reaction Mo(PhEt)2* → Mo(cyclo[C(CHCH3)CHCHCHCHCH])(PhEt)* + H* on Mo(110) precovered with 1.1 PhEt per nm², 1.75 nm² cell, PhEt: ethylbenzene / RPBE//rev-vdW-DF2 (remark: the reactant is unbound in this method, so this means little) / activation energy from the adsorbed reactant 0.31 eV
Ru [#194], unsupported 0.7-nm-thick nanosheet with (10-10) faces, made, 6 atomic layers, both faces Ru-terminated and cut 0.78 Å above the next layer, with 8.7 F atoms/nm² adsorbed in an ordered layer on the top face, 300 K, current along [1-210] / r²SCAN (remark: not checked against measurements; magnetic here, unlike the bulk, perhaps spuriously; functionals differ widely on its moments) / ballistic conductance per width G/W at -0.2 eV relative to the Fermi level 11.9 G₀/nm / ballistic conductance per width G/W at -0.1 eV relative to the Fermi level 12.4 G₀/nm / ballistic conductance per width G/W at +0.1 eV relative to the Fermi level 12.5 G₀/nm / ballistic conductance per width G/W at +0.2 eV relative to the Fermi level 11.8 G₀/nm
the gas-phase dissociation BH(NH2)2 → BH(NH2) + NH2 / CCSD(T)//ωB97X-D3(BJ) (remark: not checked against measurements) / BDE(0 K) 5.47 eV
amorphous In-Ga-Zn oxide (In:Ga:Zn = 5:1:3), In atom (with a share of the trapped electrons; neighbours O at 2.18, 2.19, 2.28, 2.31 and 2.52 Å; nearest metal In at 2.91 Å; 1.89 Å from the defect) at an O vacancy holding one H (charge -1; as H on metal; the missing O was bonded to 2 In, 1 Ga and 1 Zn; nearest metals In at 1.8 Å, In at 1.9 Å, In at 2.7 Å, In at 3.3 Å and Ga at 3.6 Å) / HSE06 on r²SCAN geometries (remark: such values missed their lab check, which had only other elements; a learned potential made the glass; it may ionize in a larger cell; metals trap two of the electrons, and in HSE06 such forms are almost never as stable as charge +1; the sign means little, as η is near 1) / ¹¹⁵In nuclear quadrupole coupling constant (C_Q) -251 MHz / ηQ 0.91
bixbyite In2O3 [Ia-3], Re on In's site, in its lowest form at each charge / r²SCAN (remark: the supercell may bias an open shell's anisotropy; not checked against measurements) / minimum dE_f/dε over defect orientations for biaxial tensile strain in the (001) plane, q = +2, EF at the VBM 18 meV/% / maximum dE_f/dε over defect orientations for biaxial tensile strain in the (001) plane, q = +2, EF at the VBM 34 meV/% / lowest slope of formation energy vs. tensile strain among defect orientations, uniaxial stress along [110], charge +2, Fermi level at the valence band maximum 5 meV/% / maximum strain derivative of the defect formation energy over orientations, uniaxial tension along [110], charge state +2, Fermi level at the VBM 11 meV/%
gas-phase elimination of atomic iodine from IrOI2⁺ yielding IrOI⁺ / ωB97M-V//ωB97X-D3(BJ) (remark: not checked against measurements; includes a large, rough spin-orbit shift; unsure, as CCSD(T) disagrees; a ground state's spin is unsure; spin-contaminated) / dissociation energy (T = 0 K) 2.42 eV
Ca and Zr co-doped wurtzite Al0.75Sc0.25N (2.08% and 2.08% of cation sites, respectively), stress-free, one quasi-random Al34Sc12ZrCaN48 cell, lowest unconstrained path found for polarization reversal in 48 formula units / LDA (remark: not checked against measurements) / barrier height for polarization switching 70.4 meV per formula unit
Ni on the Ru site at the Σ3 (112)[1-10] symmetric tilt grain boundary of CsCl-type RuAl, 1.15 solute atoms per nm² / LAK + Landauer transport (remark: the same calculation in r2SCAN missed its lab check on pure metals' clean boundaries; the solute hardly binds there; the solute's site lies off the boundary plane; may not be converged) / RA_doped − RA_clean 0.066 fΩ m² / specific resistance 0.763 fΩ m² / mean electron reflectivity 51.0 % / conductance per area from the Landauer formula 0.6684 ×10¹⁵ S/m²
amorphous indium zinc oxide with an atomic In:Zn ratio of 2:1, In atom (bonded to 5 O at 2.10 to 2.18 Å), defect-free, quenched sample 2 / LAK on r²SCAN geometries (remark: such values missed their lab check, which had only other elements; a learned potential made the glass) / ¹¹⁵In nuclear quadrupole coupling constant (C_Q) -107 MHz
dissociative electron attachment to gas-phase IrOCl2 yielding IrOCl⁻ + Cl / ωB97M-V//ωB97X-D3(BJ) (remark: not checked against measurements; a ground state's spin is unsure) / 0 K thermochemical threshold energy 0.29 eV
amorphous indium gallium oxide with an atomic In:Ga ratio of 1:1, O atom (bonded to 2 In and 2 Ga; 2.81 Å from the defect) at an O vacancy holding two H (charge +2; as one H on metal and a hydroxyl; the missing O was bonded to 1 In and 2 Ga; nearest metals Ga at 1.6 Å, In at 2.1 Å, Ga at 2.7 Å, Ga at 3.0 Å and In at 3.2 Å) / r²SCAN (remark: not checked against measurements; a learned potential made the glass; without the cell's charged background, about 0.2 eV higher per unit of positive charge; with the core hole its sign may differ) / O 1s BE shift (initial state only) vs. mean O BE of the defect-free film 0.01 eV / initial-state O 1s core-level binding energy shift relative to the same atom in the defect-free structure 0.18 eV
HCHO on clean monoclinic HfO2(-111), coverage 0.76 per nm², intact / r²SCAN+rVV10 (remark: a bond of the surface opens) / closest bonding distance of adsorbate O to surface Hf 1.96 angstrom / closest bonding distance of adsorbate C to surface O 1.45 angstrom / maximum change in C–O bond length upon adsorption 0.158 angstrom / maximum change in C–H bond length upon adsorption -0.013 angstrom
amorphous SiCN:H with a hydrogen content of 21 at.% (simulation cell Si46N32C26H28), one NO molecule, at one cell's bottleneck, in a ring of 11 Si, 7 C and 4 N atoms, centred 1.89 Å from the nearest atom of the undisturbed glass, closest contact O to H 2.05 Å / r²SCAN+rVV10 (remark: not checked against measurements; the glass is a bond-switching model; the search can miss sites where the gas takes an electron or reacts; for the intact gas, which may also react with the glass) / gas permeation barrier, taken as the maximum insertion energy along the easiest path through the glass with respect to the free gas 0.29 eV / activation energy for diffusion, from the most stable site to the top of the easiest path through the glass 0.65 eV / ZPE correction to the activation energy of permeation 0.03 eV
GaP / GGA-PBEsol / nearest-neighbor Ga–P distance (4 P atoms) 2.37 angstrom / radial force constant kr between Ga and each of its 4 nearest P neighbours 6.5 eV/Å²
pristine (100) facet of Cu, ordered monolayer of the thiol C10H5F17S (R-SH → RS* + ½ H2, R = 1H,1H,2H,2H-perfluorodecyl), 3.16 molecules per nm², 1 per cell / r²SCAN+rVV10 on rev-vdW-DF2 geometries (remark: not checked against measurements) / substrate work function before coating 4.66 eV
HfF4(100), reaction Hf(CF3COO)* + F* + CF3COOH(g) → Hf(CF3COO)2* + HF(g) at a top Hf atom (originally bonded to 6 F), 1.52 nm² cell / RPBE//r²SCAN+rVV10 (remark: not checked against measurements) / ligand-uptake reaction energy 0.60 eV